compound & space group & system & functional & theoretical energy gap [eV] \\
\hline
Pt₄Au₃ & #146 & on the lattice of Pt4Cu3 & HSE06 & 0.0 \\